Simulation summary

r2SCAN predicts that a (010)-oriented surface of BiSbTe₄ (C2/m) (6.9 Å thin film) has a work function of 4.74 eV.

PBE gives a (100)-oriented surface of FeMoAs₂ (Pmn2₁) (8.4 Å thin film) a surface energy of 1.42 J/m2.